HSE06 predicts that NiTi₃Sn₂(PO₄)₆ (R3) has a sizes of the largest moments within atomic spheres (Ni) of 1.73 μB.
r²SCAN+rVV10 predicts that Tl₃CeY₂S₆ (C2/m) has a field gradient Vzz (Y) of 1.68 ×10²¹ V/m² and a field gradient's asymmetry (Y) of 0.16.
r²SCAN predicts that AgGa₈Al₂ (P4/mmm) has a states at the Fermi level per eV per atom of its element (Ag 4d) of 0.068, a states at the Fermi level per eV per atom of its element (Ga 4s) of 0.11, a states at the Fermi level per eV per atom of its element (Ga 4p) of 0.25 and a states at the Fermi level per eV per atom of its element (Al 3p) of 0.22.
r²SCAN gives Ni2NbIn (Fm-3m) (remark: metallic, and in good metals electrons carry most of the heat) a bulk over shear modulus of 3.16, a longitudinal sound speed of 5.28 km/s, a transverse sound speed of 2.49 km/s, a mean sound speed of 2.80 km/s, a Debye temperature of 343 K and a minimum lattice thermal conductivity of 0.96 W/(m K).
r²SCAN gives SrPd₃ (R3̄m) a reflectance (450 nm) of 51 %, a reflectance (550 nm) of 57 %, a reflectance (633 nm) of 56 % and a reflectance (650 nm) of 56 %.
r²SCAN gives Sr₂N₂F (C2/c) a quadrupole coupling size (N) of 2.29 MHz, a highest NQR line (N) of 1.94 MHz, a field gradient Vzz (F) of -0.94 ×10²¹ V/m² and a field gradient's asymmetry (F) of 0.28.
r²SCAN+rVV10 gives C₂H₇NO₃S (P2₁/c) a hole mass (at 10° from [101]) of 8.2 m_e, a hole mass (along b) of 30 m_e and a hole mass (at 9° from [10−1]) of 44 m_e.
r²SCAN predicts that Mg₆IrBi₂ (P6̄2m) has a mean interband ε2 from 800 to 2500 nm of 17.